Computed values

Ga2O3 with an amorphous structure, O atom (neighbours Ga at 1.86 Å (which has 4 O), Ga at 1.88 Å (4 O), Ga at 1.92 Å (2 O); 2.72 Å from the defect) at an O vacancy holding one H (charge 0; as H on metal; the missing O was bonded to 2 Ga; nearest metals Ga at 1.2 Å, Ga at 2.2 Å, Ga at 3.2 Å, Ga at 3.5 Å and Ga at 3.5 Å); HSE06 on r2SCAN geometries (remark: not checked against measurements; a learned potential made the glass; this form is never the stable one in HSE06); one-third of the trace of the ¹⁷O hyperfine tensor: -50.5 MHz; ¹⁷O hyperfine coupling Axx (smallest-magnitude principal value): -45.5 MHz; ¹⁷O hyperfine principal value (intermediate in magnitude): -45.7 MHz; principal ¹⁷O hyperfine coupling constant of largest magnitude: -60.4 MHz
amorphous Si3N4 with 4.3 NH2 and 4.3 NH per nm², reaction [C4H7O2]* + Ru(tmm)(CO)3 → [C4H7O2]Ru(tmm)(CO)2* + CO (Ru(tmm)(CO)3 = tricarbonyl(trimethylenemethane)ruthenium) at a full inhibitor layer of butanoic acid (bound by nPrCOOH + NH2* → C4H7O2* + NH3; 4.3 per nm²), 1.16 nm² cell, gas at 10 Pa; transition-state theory on r2SCAN+rVV10 (remark: not checked against measurements; its edge-sharing tetrahedra may be unusually reactive; one patch of a glass that a learned potential made; the slab has a lower form; with estimated vibrations); Arrhenius Ea of the reaction from the adsorbed state at 250 °C: 2.25 eV; log₁₀ of the Arrhenius prefactor for the surface reaction starting from the adsorbed state, in s⁻¹, at 250 °C: 13.5; log k (base 10, k in s⁻¹) for the surface reaction from the adsorbed state at 250 °C: -8.3; common logarithm of the rate coefficient for the reverse process (per second) at 250 °C: 12.0; base-10 logarithm of the reactive sticking coefficient, 250 °C: -21.5
amorphous ternary oxide containing indium and zinc in a mole ratio of 1 to 2, Zn atom (bonded to 3 O; to 4 O without the defect; 2.04 Å from the defect) at an O vacancy (charge 0; the missing O was bonded to 1 In and 3 Zn; nearest metals In at 1.9 Å, Zn at 2.0 Å, Zn at 2.5 Å, Zn at 2.6 Å and Zn at 3.3 Å); HSE06 on r2SCAN geometries (remark: such values missed their lab check; a learned potential made the glass; the structure isn't a minimum in HSE06; includes a lasting rearrangement of the glass); ⁶⁷Zn quadrupolar coupling constant C_Q: -8.0 MHz
free-standing rock-salt (Fm-3m) GaN(100) slab with 4 cation layers, clean slab; r2SCAN+rVV10 (remark: not checked against measurements); ⟨M–N⟩ bond length of 5-coordinated surface N atoms: 2.11 Å; mean Bader charge qB of μ_5-N at the surface: -1.65 e
gas-phase dissociative ionization e⁻ + SiMe(NHMe) → SiMe + NHMe⁺ (rearranged) + 2 e⁻; ωB97M-V//ωB97X-D3(BJ) (remark: not checked against measurements); thermochemical threshold at 0 K: 10.29 eV
clean Co(0001) surface, full inhibitor layer of butylphosphonic acid (bound by BuPO3H2 → PC4H10O3* + ½ H2), grafting density 5.4 molecules/nm², 1.47 nm² simulation cell; rev-vdW-DF2//r2SCAN+rVV10 (remark: r2SCAN+rVV10 missed its lab check on layers' densities and losses); layer-averaged reaction energy per molecule: -1.70 eV; reaction energy for refilling the vacancy left by the most weakly bound molecule: -1.48 eV
Si(110), with one H on each top Si atom, after adsorbing 3.2 HCl per nm², removal of one surface atom as SiCl4(g), 1.25 nm² cell; r2SCAN+rVV10 (remark: not checked against measurements; a rebuilt layer, which a real surface needn't reach; an upper bound); removal energy of the most easily removed site found, with surface species providing any ligands: 2.75 eV
dissociation of an adsorbed C6 chain into CCCC* and C2* on the Mo(110) surface, chain-C6: a chain of bare carbon atoms; harmonic transition-state theory on RPBE//rev-vdW-DF2; log₁₀ of the forward rate constant kf (s⁻¹) at 200 °C: 6.9; log₁₀ of the forward rate constant kf (s⁻¹) at 300 °C: 8.1; log₁₀ of the forward rate constant kf (s⁻¹) at 400 °C: 8.9; log10 of the reverse rate coefficient in s⁻¹ per surface site at 300 °C, for unit coverages of the reacting species: -0.3
a-InGaZnO (In:Ga:Zn = 1:3:6), Zn atom (bonded to 4 O; 3.02 Å from the defect) at interstitial H (charge -1; as a hydroxyl; nearest metals Zn at 2.5 Å, Zn at 2.6 Å, In at 2.7 Å, Ga at 3.0 Å and Zn at 3.0 Å); HSE06 on r2SCAN geometries (remark: such values missed their lab check; a learned potential made the glass; it may ionize in a larger cell; metals trap two of the electrons, and in HSE06 such forms are almost never as stable as charge +1; includes a lasting rearrangement of the glass; the sign means little, as η is near 1); ⁶⁷Zn quadrupolar coupling constant C_Q: 20.1 MHz
TiN (100), bare, H2 adsorbed on a full inhibitor layer of acetylacetone (enol) (bound by Hacac → C5H7O2* + ½ H2; 3.4 per nm²), 1.78 nm² periodic slab, gas held at 10 Pa; transition-state theory on r2SCAN+rVV10 (remark: this method missed its lab check on layers' densities and losses); log10 of the fractional coverage of physisorbed or chemisorbed intact molecules in equilibrium with the gas at 250 °C, not counting reactions: -8.4
encounter complex of Ru(C6H6) and H2O en route to the oxidative-addition product RuH(C6H6)(OH) in the gas phase, spin multiplicity 3; ωB97X-D3(BJ); r(O–H) of the scissile bond: 0.97 Å; O-H MBO (bond broken on reaction): 0.97; r(Ru–O) for the bond made in the reaction: 2.31 Å; Ru–O Mayer BO (bond made in the reaction): 0.21; r(Ru–H) for the bond made in the reaction: 2.74 Å; Ru–H Mayer BO (bond made in the reaction): 0.00
Rh_1 on clean InP(110); HSE06+D3(BJ)//r2SCAN+rVV10 (remark: the same calculation in r2SCAN+rVV10 missed its lab check on metal adatoms; it lies within the top layers, so is no ordinary adatom); adsorption energy relative to the free atom (negative = bound): -3.834 eV
gaseous ZrCpCl2⁻, triplet, anion of: dichloro(cyclopentadienyl)zirconium; B2GP-PLYP-D3(BJ)//ωB97X-D3(BJ) (remark: a ground state's spin is unsure); Eel(S = 0) − Eel(S = 1): 0.01 eV
In2O3 (Ia-3) with H on 2.08% of the O sites (9.5×10²⁰ cm⁻³), periodic array of neutral dopants, at the undoped r2SCAN lattice, no spin-orbit coupling; LAK on r2SCAN geometries (remark: not checked against measurements); electron–dopant scattering potential (rms matrix element × cell volume) for states 0.62 Å⁻¹ apart and 1.21 eV from the band edge: 160 eV Å³
gas-phase dissociative ionization e⁻ + WO2(OMe)2 → WO(OMe)2 + O⁺ + 2 e⁻; B2GP-PLYP-D3(BJ)//ωB97X-D3(BJ) (remark: not checked against measurements); thermochemical threshold at 0 K: 20.72 eV
InGaZnO4 with an amorphous structure, Zn atom (bonded to 5 O; 3.73 Å from the defect) at an O vacancy (charge +2; the missing O was bonded to 2 In, 1 Ga and 1 Zn; nearest metals Ga at 2.2 Å, Zn at 2.4 Å, In at 2.4 Å, In at 3.0 Å and Zn at 3.4 Å); LAK on r2SCAN geometries (remark: such values missed their lab check; a learned potential made the glass); ⁶⁷Zn quadrupolar coupling constant C_Q: 16.7 MHz